Within r2SCAN+rVV10, the removal of one surface atom as SiBr2(g) on Si(100)-(2×1), with one H on each dimer atom, after replacing 6.8 H per nm² by Br (1.18 nm² cell) (remark: not checked against measurements; an upper bound) is found to have a removal energy (at the easiest site found, with any ligands taken from the surface) of 5.60 eV. Within RPBE//r2SCAN+rVV10, the removal of one surface atom as AlO(g) on initially clean Al(111) after adsorption of 21.8 O atoms per nm² (0.83 nm² cell) (remark: not checked against measurements; a rebuilt layer, which a real surface needn't reach; an upper bound) is found to have a removal energy (at the easiest site found, with any ligands taken from the surface) of 6.41 eV. Within RPBE//r2SCAN+rVV10, the removal of one surface atom as SiH4(g) on (010)-oriented NiSi (Pnma axes, b shortest) with 21.3 hydrogen atoms per square nanometer adsorbed on its previously bare surface (1.13 nm² cell) (remark: not checked against measurements; a rebuilt layer, which a real surface needn't reach; an upper bound; the starting surface has a lower form) is found to have a removal energy (at the easiest site found, with any ligands taken from the surface) of 0.40 eV. The removal of one surface atom as HfCl4(g) on initially bare m-HfO2(-111) at an oxygen replacement density of 5.3 nm⁻², with 2 Cl taking the place of each O (1.31 nm² cell) was studied in rev-vdW-DF2//r2SCAN+rVV10 (remark: not checked against measurements; a rebuilt layer, which a real surface needn't reach; an upper bound), where its removal energy (at the easiest site found, with any ligands taken from the surface) equals 1.02 eV. Within HSE06//r2SCAN+rVV10, the removal of one surface atom as H2O(g) on restructured β-Ga2O3(010) surface, fluorinated with terminal and bridge-bonded F, onto which 4.4 HF per nm² have been adsorbed (1.37 nm² cell) (remark: not checked against measurements; a rebuilt layer, which a real surface needn't reach; an upper bound) is found to have a removal energy (at the easiest site found, with any ligands taken from the surface) of 1.53 eV. Within r2SCAN+rVV10, the removal of one surface atom as GaCl3(g) on rearranged model of amorphous InGaZnO4 with OH termination in which chlorine replaces 6.9 OH groups per square nanometer (1.16 nm² cell) (remark: not checked against measurements; a rebuilt layer, which a real surface needn't reach; an upper bound; one patch of a glass that a learned potential made) is found to have a removal energy (at the easiest site found, with any ligands taken from the surface) of 4.41 eV. Within RPBE//r2SCAN+rVV10, the removal of one surface atom as NF3(g) on initially bare TiN(100), after adsorbing 11.2 F per nm² (0.71 nm² cell) (remark: not checked against measurements; an upper bound; the slab may be too thin) is found to have a removal energy (at the easiest site found, with any ligands taken from the surface) of 11.26 eV. Within RPBE//r2SCAN+rVV10, the removal of one surface atom as AlCl3(g) on AlN(10-10), with one NH2 on each top Al and one H on each top N, after replacing 4.3 NH2 per nm² by Cl (0.93 nm² cell) (remark: not checked against measurements; an upper bound) is found to have a removal energy (at the easiest site found, with any ligands taken from the surface) of 5.99 eV. Within RPBE//r2SCAN+rVV10, the removal of one surface atom as Cu(g) on pristine Cu(100) surface (1.01 nm² cell) (remark: not checked against measurements; an upper bound) is found to have a removal energy (at the easiest site found, with any ligands taken from the surface) of 3.50 eV. Within r2SCAN+rVV10, the removal of one surface atom as Ru(g) on Ru(0001), with a quarter layer of O in hcp hollows (2×2) (1.01 nm² cell) (remark: not checked against measurements; an upper bound) is found to have a removal energy (at the easiest site found, with any ligands taken from the surface) of 7.67 eV. Within HSE06//r2SCAN+rVV10, the removal of one surface atom as GaF3(g) on initially bare GaN(10-10), after adsorbing 9.1 HF per nm² (0.99 nm² cell) (remark: not checked against measurements; a rebuilt layer, which a real surface needn't reach; an upper bound) is found to have a removal energy (at the easiest site found, with any ligands taken from the surface) of 2.77 eV. The removal of one surface atom as SF4(g) on monolayer MoS2 with F_S substitutions at a density of 8.6 nm⁻² (1.40 nm² cell) was studied in HSE06//r2SCAN+rVV10 (remark: not checked against measurements; a rebuilt layer, which a real surface needn't reach; an upper bound), where its removal energy (at the easiest site found, with any ligands taken from the surface) equals 14.26 eV. The removal of one surface atom as GeF4(g) on initially bare Si0.5Ge0.5(100), with buckled dimers (p(2×2)), after adsorbing 4.9 HF per nm² (1.23 nm² cell) was studied in r2SCAN+rVV10 (remark: not checked against measurements; a rebuilt layer, which a real surface needn't reach; an upper bound; one random arrangement of the alloy), where its removal energy (at the easiest site found, with any ligands taken from the surface) equals 10.12 eV. The removal of one surface atom as ZnF2(g) on fluorinated wurtzite ZnO(0001), with 5.6 bridging F per nm², after replacing 1.8 O per nm² by 2 F each (1.08 nm² cell) was studied in r2SCAN+rVV10 (remark: not checked against measurements; a rebuilt layer, which a real surface needn't reach; an upper bound; the polar slab has an unscreened field), where its removal energy (at the easiest site found, with any ligands taken from the surface) equals 4.28 eV. Within RPBE//r2SCAN+rVV10, the removal of one surface atom as LaBr3(g) on rearranged hexagonal La2O3(0001) surface, hydroxylated with OH groups, with 7.5 Br/nm² substituted one-for-one for OH (1.20 nm² cell) (remark: not checked against measurements; a rebuilt layer, which a real surface needn't reach; an upper bound) is found to have a removal energy (at the easiest site found, with any ligands taken from the surface) of 3.86 eV. The removal of one surface atom as MoO2Cl2(g) on half-monolayer (2×1)-O structure on Mo(110), with O in threefold-coordinated hollows, after adsorbing Cl at an areal density of 14.3 × 10¹⁴ cm⁻² (1.12 nm² cell) was studied in RPBE//r2SCAN+rVV10 (remark: not checked against measurements; a rebuilt layer, which a real surface needn't reach; an upper bound), where its removal energy (at the easiest site found, with any ligands taken from the surface) equals 1.44 eV.